Simulation summary

La-doped HfO2/SiO2 gate stack on Si(001), Si atom (bonded to 2 O at 1.63 to 1.65 Å and 2 Si at 2.36 to 2.38 Å; bonded to the added O; 0.4 Å into the Si from the Si/SiO2 interface at the channel's lower face) at a Si dangling bond (backed by two Si and one O) with added OH (charge 0; 0.7 Å into the amorphous SiO2 from the Si/SiO2 interface at the channel's lower face) in a stack by HSE06 ΔSCF (remark: atoms' shifts narrowly missed their lab check; one small model of the interface; the frozen core made Si's shifts 12% too large in test molecules) → Si 2p core-level shift relative to the mean binding energy inside defect-free Si 1.60 eV